DFT results

compound & system & theory & remark & result \\
\hline
aqueous cleavage of the Si-O bond of Si(C(CH3)3)(CH3)2-OSiH3 (a cluster model of a silylated oxide or low-k film) by HF with H3O⁺ & direct mechanism with no adduct intermediate, 3 additional explicit waters, preformed etchant complex at 1 mol/L & LC-ωPBE-D3(BJ)/SMD//B3LYP-D4 & this method missed its lab check & effective activation Gibbs energy at 25 °C (maximum rise above the lowest preceding minimum, reactants included) 108.6 kJ mol⁻¹; log10 of the pseudo-first-order Eyring rate constant per bond in s⁻¹ at 25 °C and 1 mol/L preassociated etchant -6.2 \\
the aqueous cleavage of the Si-O bond of Si(OH)2-O in the ring Si(OH)2O(SiH2O)2 (a cluster model of strained SiO2) by HF with HCl & 3 further explicit waters, etchant at 1 mol/L, its parts already together, an alternative to the lowest path found, associative path & r2SCAN-D4/SMD//B3LYP-D4 & this method missed its lab check & effective activation Gibbs energy at 25 °C (maximum rise above the lowest preceding minimum, reactants included) 59.8 kJ mol⁻¹ \\
aqueous-phase reaction in which H₂O₂ oxidizes the Ge-H bond of a Ge(SiH₃)₂(OH)-H cluster used to model SiGe & 1 M etchant, +3 explicit H2O, multi-step oxidation & r2SCAN-D4/SMD//B3LYP-D4 & this method missed its lab check; ωB97M-V's barriers for Ge and SiGe are far above those from measured etch rates & effective activation Gibbs energy at 25 °C (maximum rise above the lowest preceding minimum, reactants included) 114.2 kJ mol⁻¹; log10 k (Eyring, per bond, k in s⁻¹, 25 °C, 1 M etchant) -7.2 \\
reaction of HF with Ti(OH)₃–OTi(OH)₃ (model compound for TiO₂) that cleaves the Ti–O linkage in aqueous solution & 1 further explicit water, etchant at 1 mol/L, an alternative to the lowest path found, a path on which the metal first binds the new group & r2SCAN-D4/SMD//B3LYP-D4 & this method missed its lab check; the metal has fewer neighbors than in many solids, so may react far more easily than its film; the metal may hold too few waters; ωB97M-V's barriers on metals are below measured ones; forms with a further bridge, which can be much lower, were left out & effective activation Gibbs energy at 25 °C (maximum rise above the lowest preceding minimum, reactants included) 47.4 kJ mol⁻¹ \\